According to r²SCAN, the point defect Co_Fe in hcp Fe (P6_3/mmc, no. 194) (1 of 36 replaced) has a density of states N(E) averaged over approximately EF ± 0.4 eV of 0.961 states/eV per atom, a spin polarisation in the vicinity of the Fermi level of -72.56 %, a total spin magnetic moment of the cell of 97.41 μB and a maximum spin magnetic moment on a single atom of 2.856 μB. According to r²SCAN, the point defect Ga_Al (next to 4 Al, 4 Nb and 4 Ti) in Al3MoNbTi3 (P4mm, no. 99) (1 of 12 replaced) has a ΔE_sub of -0.15 eV. According to r²SCAN, the point defect Pd_Pt in CaF2-type Al2Pt (1 of 8 replaced) has a lattice parameter a of 5.901 angstrom, an average distance from the dopant site to its 8 nearest neighbors of 2.565 angstrom and a change in average atomic volume of 0.013 %. According to HSE06+D3, ordered In0.25Ga0.75Se0.875S0.125 (Cm, no. 8) has a calculated VBM–CBM gap of 1.76 eV. According to HSE, the (111) SnRa2 surface (Fm-3m, no. 225) (19.6-Å-thick slab) has a calculated direct band gap of 0.660 eV. According to r²SCAN, the point defect Pb_Sb in Cs3SbTe3 (R3m, no. 160) (1 of 4 replaced) has a ΔE_sub of 0.42 eV. According to AM05, PdMo3Se8 (R-3, no. 148) (remark: doubtful: it includes the strain energy of another functional's geometry) has a mixing energy relative to PdSe2 and MoSe2 in the Pa-3 structure of -66.03 meV per atom. At the PET-MAD-S 1.6 (machine-learned potential) level, InBNP (Cm, no. 8) shows a bulk modulus B0 of 88 GPa.